When BiLa3O7 in Cmcm, #63 is calculated with DFT-r2SCAN, the D_calc is 6.96 g/cc, the energy relative to competing phases is -62 meV per atom and the cohesive energy (E_coh) is 6.02 eV/atom.

When AsLi3 in P63/mmc, #194 is calculated with r2SCAN+U+rVV10, the D_calc is 2.51 g/cc and the energy relative to competing phases is -110 meV per atom. When AsLi3 (P63/mmc) is measured, the density is 2.45 g/cm³ (X-ray density).

When Cl3GeIn in R3c, #161 is calculated with DFT-r2SCAN, the volume per atom is 31.1 Å³/atom.

We ran Meep, on r2SCAN on AgSiY in P-62m, #189 and found that its extinction ratio of the wire-grid polariser at a wavelength of 248 nm is 24.4 dB and its WGP transmittance at 248 nm is 45 %.